Computed values

wurtzite aluminum nitride, interstitial nitrogen (N(i)), total magnetic moment 0 μB for q = +3 and 1 μB for q = +2; DD-r2SCAN (remark: such values missed their lab check); relaxation energy in charge state +3, from the equilibrium geometry of charge state +2: 1.18 eV; S (q = +3, from the q = +2 geometry): 15; effective phonon frequency ħΩ for charge state +3 in the +3/+2 configuration coordinate diagram: 76 meV; relaxation energy in charge state +2, from the equilibrium geometry of charge state +3: 1.79 eV; S (q = +2, from the q = +3 geometry): 19; effective phonon frequency ħΩ for charge state +2 in the +3/+2 configuration coordinate diagram: 91 meV
zinc-blende silicon carbide, carbon-site oxygen (O(C)), total magnetic moment 0 μB for q = +2 and 1 μB for q = +1; HSE06 (remark: such values missed their lab check); relaxation energy in charge state +2, from the equilibrium geometry of charge state +1: 0.12 eV; S (q = +2, from the q = +1 geometry): 1.1; effective phonon frequency ħΩ for charge state +2 in the +2/+1 configuration coordinate diagram: 81 meV; relaxation energy in charge state +1, from the equilibrium geometry of charge state +2: 0.11 eV; S (q = +1, from the q = +2 geometry): 1.1; effective phonon frequency ħΩ for charge state +1 in the +2/+1 configuration coordinate diagram: 79 meV